Within r2SCAN shifted to the HSE06 gap, monoclinic KCmW2O8 [C2/c] is found to have an energy at which direct absorption first reaches 1 per micrometre of 4.97 eV, a computed E_onset − Eg of 0.08 eV, an energy at which direct absorption first reaches 10 per micrometre of 5.21 eV, a direct absorption coefficient at 589 nm of 0.00 per μm and an ideal solar cell efficiency for a 0.5 μm thick absorber with direct absorption only of 0.0 %.
monoclinic Rb2TcI4Cl2 [C2/m] was studied in r2SCAN+rVV10, where its Vzz at the Rb nucleus equals -1.30 ×10²¹ V/m², its η of the EFG at Rb equals 0.52, its absolute value of the nuclear quadrupole coupling constant of rubidium equals 4.21 MHz, its highest nuclear quadrupole resonance frequency of rubidium equals 2.19 MHz, its Vzz at the Tc nucleus equals -5.26 ×10²¹ V/m² and its η of the EFG at Tc equals 0.06.
tetragonal HfZn12 [I4/mmm] was studied in r²SCAN, where its average Bader charge of Hf equals 1.45 e and its average Bader charge of Zn equals -0.12 e.
orthorhombic vanadium tetrafluoride (VF4) [Pmna] was studied in HSE06, where its maximum absolute site-projected moment within V spheres equals 0.75 μB.